isolated Ba⁰–Lu⁰ atom pair, lowest electronic state found, interaction energy divided by the bare nuclear Coulomb repulsion by scalar-relativistic r2SCAN (remark: not checked against measurements) → screening function of the repulsive pair potential at 1.5 Å 0.00107, screening function of the repulsive pair potential at 1.6 Å 0.000785, screening function of the repulsive pair potential at 1.8 Å 0.000413, screening function of the repulsive pair potential at 2 Å 0.000210, screening function of the repulsive pair potential at 2.2 Å 9.67e-05, screening function of the repulsive pair potential at 2.4 Å 2.74e-05
isolated B⁰–Mg⁰ atom pair, lowest electronic state found, interaction energy divided by the bare nuclear Coulomb repulsion by scalar-relativistic r2SCAN (remark: not checked against measurements) → screening function of the repulsive pair potential at 2.2 Å -0.00211